an extra Pd atom in amorphous Ta50C25N25, relaxed from the largest voids, mean over sites
functional: PBEsol on r²SCAN geometries
remark: not checked against measurements; a learned potential made the glass; the glass settled further at some sites
solution energy (against bulk Pd): 0.17 eV

1T-hafnium disulfide, Na dopant on a Hf site
functional: DFT-HSE06
remark: a further charge may be stable
highest stable charge: 1 e
lowest stable charge: -3 e

atomic N on the Si-terminated NbSi2(10-12) surface, the most weakly bound atom of an adsorbed layer of 4.9 N atoms/nm² (5 per cell), with the others left on the surface, most stable site
functional: rev-vdW-DF2
largest displacement of a host atom (in the cell, from all its N atoms together): 1.01 Å
strain energy of the host lattice (in the cell, from all its N atoms together): 3.11 eV

reaction [Ru(CH3N5)2(OH)2(H2O)2]⁺(aq) ⇌ [Ru(CH2N5)(CH3N5)(OH)2(H2O)2](aq) + H⁺(aq), ligand, in any protonation state: 5-aminotetrazolate
functional: r²SCAN-D4/SMD//B3LYP-D4 with no outer waters and a literature proton hydration energy
remark: the same calculation in ωB97M-V/SMD missed its lab check; the method's mean absolute error on like measurements is 4.0 log units
pKa at 25 °C: 5.1

the reaction CH3O* → HCHO* + H* on N-terminated ε-TaN(10-11)
functional: r²SCAN+rVV10//rev-vdW-DF2
remark: the same calculation in rev-vdW-DF2 missed its lab check
activation barrier from the adsorbed reactant: 1.17 eV

HfO2(001) (monoclinic, clean surface), surface Hf atom (bonded to 6 O; 0.8 Å below the adsorbate-free surface's top heavy atom) beside intact adsorbed SiMe3(NHSiMe3), surface concentration Γ = 0.95 nm⁻²
functional: HSE06 ΔSCF on r²SCAN+rVV10 geometries
remark: its lab check passed, but had no case like this; the surface is metastable, as it has a lower form; its calibration, in a metal, may not carry over; at best metastable, as a reacted form is lower; a bond of the surface opens; less sure for a transition metal in a compound
core-level Hf 4f7/2 binding energy (from the vacuum level of the adsorbate-free surface, calibrated to one measured line): 21.85 eV

amorphous indium gallium oxide with an atomic In:Ga ratio of 1:1, hydroxyl's H at interstitial H (charge -1; with two electrons trapped on metals)
functional: DFT-r2SCAN
remark: such values missed their lab check, which had only other elements; a learned potential made the glass; some sites may ionize in a larger cell; some sites aren't minima in HSE06; most sites include a lasting rearrangement of the glass; most sites are probably less stable than at charge +1
size of the quadrupole coupling C_Q of ²H (mean over 32 sites): 0.228 MHz
size of the quadrupole coupling C_Q of ²H (lowest of 32 sites): 0.146 MHz
size of the quadrupole coupling C_Q of ²H (highest of 32 sites): 0.290 MHz
scatter (1σ) of the size of the quadrupole coupling C_Q of ²H (over 32 sites): 0.044 MHz
size of the quadrupole coupling C_Q of ²H (mean over the 3 sites where its O is bonded to 2 Ga): 0.190 MHz
size of the quadrupole coupling C_Q of ²H (mean over the 9 sites where its O is bonded to 2 In and 1 Ga): 0.240 MHz

amorphous ZrO2 film on amorphous SiO2, O atom (bonded to 1 H at 0.96 Å, 1 Si at 1.67 Å and 1 Zr at 2.28 Å; bonded to the added H; 1.6 Å into the amorphous SiO2 from the interface) at interstitial H (charge +1; 2.0 Å into the amorphous SiO2 from the interface) in a stack
functional: HSE06 ΔSCF
remark: atoms' shifts narrowly missed their lab check; one small model of the interface; includes this model's interface dipole; not converged with the cell's size
core-level O 1s binding-energy shift (relative to the mean line inside the amorphous ZrO2 without the defect): 3.64 eV